Calculated properties

- potassium silver sulfide (KAg3S2) (P-3m1), element: K: r²SCAN, harmonic lowest optical phonon at Γ (negative if imaginary) by r2SCAN 47 cm⁻¹, highest phonon at Γ without the LO shift by r2SCAN 353 cm⁻¹, lowest phonon among the waves that double the cell (negative if imaginary) by r2SCAN 24 cm⁻¹, most imaginary phonon (negative, or 0 if there is none) by r2SCAN 0 cm⁻¹, top of the phonon spectrum by r2SCAN 365 cm⁻¹, mean phonon frequency by r2SCAN 137 cm⁻¹
- lithium germanide (Li3Ge) (R3m): r²SCAN, from the optical spectrum plasma energy of the free electrons 3.65 eV
- NaLiBa2Bi2 intermetallic (P-6m2): r²SCAN+rVV10 electron effective mass 0.34 m_e
- ReO2 (P42/mnm): r²SCAN density 11.21 g/cm³, energy above competing phases 144 meV/atom, states at Fermi level 0.40 per eV per atom [lab value: ReO2 (phase not stated): density = 11.4 g/cm³ (orthorhombic)]
- CuPt-ordered In2SbAs (R3m): PBEsol, Reuss's bound at 300 K Reuss bulk modulus at 300 K by PBEsol 47 GPa
- LaZnGa3 intermetallic (I-4m2): phonons alone in r²SCAN, at 300 K mean free path of electrons at 300 K in r2SCAN 9.3 nm
- beryllium thorium nitride (BeThN2) (I-42d): r²SCAN+rVV10 magnetic moment 0.00 μB/atom
- potassium sodium selenide (KNaSe3) (Cmc2_1): PBE density 3.38 g/cm³, energy above competing phases 16 meV/atom, cohesive energy 2.69 eV/atom